Calculated properties

r2SCAN+rVV10 gives the (0001) surface of La2CBr2 in P-3m1 (against: TiO2) a semilocal ionization energy of 5.57 eV and a CBM depth below vacuum (semi-local functional) of 4.98 eV.
r2SCAN+rVV10 gives a (10-14)-oriented surface of rhombohedral BaGeB2O6 in R-3 a semilocal ionization energy of 6.95 eV and a CBM depth below vacuum (semi-local functional) of 1.98 eV.
r2SCAN+rVV10 predicts that the (111) surface of Pb4O3Br2 in Ccce (against: water) (remark: about 0.4 eV less on a face of like energy) has a semilocal ionization energy of 5.24 eV and a CBM depth below vacuum (semi-local functional) of 3.59 eV.
r²SCAN predicts that a (010)-oriented surface of orthorhombic calcium scandate in Pnma has a semilocal ionization energy of 5.26 eV and a CBM depth below vacuum (semi-local functional) of 1.23 eV.
r²SCAN predicts that the (100) surface of NdTaO4 in P21/c (atoms: as cut) (remark: 4f levels left out) has a semilocal ionization energy of 5.16 eV and a CBM depth below vacuum (semi-local functional) of 1.04 eV.
r2SCAN+rVV10 gives a (001)-oriented surface of triclinic Mo2Bi5O11Cl5 in P-1 (remark: from the mean of two faces 0.3 eV apart) a semilocal ionization energy of 8.62 eV and a CBM depth below vacuum (semi-local functional) of 6.56 eV.
r2SCAN+rVV10 gives a (010)-oriented surface of orpiment (arsenic trisulfide) (against: CdTe) a semilocal ionization energy of 5.87 eV and a CBM depth below vacuum (semi-local functional) of 4.02 eV.
r2SCAN+rVV10 predicts that the (102) surface of Li2PbZnS4 in I-4 (remark: a learned potential puts a cut that couldn't be used 0.09 J/m² lower) has a semilocal ionization energy of 6.49 eV and a CBM depth below vacuum (semi-local functional) of 4.99 eV.
r²SCAN predicts that a (11-3)-oriented surface of monoclinic ZrHf2O6 in P2_1/c (against: InP) has a semilocal ionization energy of 7.18 eV and a CBM depth below vacuum (semi-local functional) of 2.82 eV.
r2SCAN+rVV10 predicts that the (100) surface of SnGeF8 in C2/m has a semilocal ionization energy of 10.89 eV and a CBM depth below vacuum (semi-local functional) of 6.02 eV.
r2SCAN+rVV10 gives a (0001)-oriented surface of hexagonal ZnLi2O2 in P6_3/mmc (remark: from the mean of two faces 2.1 eV apart; the crystal distorts in a learned potential) a semilocal ionization energy of 5.01 eV and a CBM depth below vacuum (semi-local functional) of 2.79 eV.
r2SCAN+rVV10 predicts that the (010) surface of CrSiTeO8 in C2221 has a semilocal ionization energy of 9.02 eV and a CBM depth below vacuum (semi-local functional) of 6.67 eV.